Computed values

Sn at the coherent interface of Ir(111) with Ru(0001), one solute atom per 0.77 nm², matched at 1:1 surface cells, rotated by 0°, Ru strained by 0.5% and 0.5% by RPBE (remark: not checked against measurements; an idealized interface, with no sites tried inside the Ru) -> segregation energy from a substitutional site in bulk Ir (negative if bound) (most stable site) -0.04 eV